Simulation summary

Within DFT-r2SCAN, BaZnGeSe4 (space group Ama2) is found to have an electronic permittivity of 5.55, a lowest optical vibration at Γ of 39 cm⁻¹, a highest vibration at Γ, with the longitudinal shift of 305 cm⁻¹ and a mean frequency of the polar vibrations of 105 cm⁻¹. orthorhombic Rb5AsS4Br2 (space group Amm2, no. 38) was studied in DD-RSH-CAM with spin-orbit coupling, where its theoretical excess of the least direct gap over the band gap by DD-RSH-CAM equals 0.00 eV. orthorhombic Sc2GeAs (space group Cmcm, no. 63) was studied in DFT-r2SCAN, where its phonon-limited resistivity at 300 K along the best direction in r2SCAN, with any correction for spin-orbit coupling equals 22.05 μΩ cm. antiperovskite Sc3AlC (space group Pm-3m) was studied in r2SCAN, intrinsic part, bands filled at 300 K, where its spin Hall conductivity in r2SCAN with the spin along its own flow equals 0 ħ/e S/cm and its spin Hall conductivity in r2SCAN equals -12 ħ/e S/cm.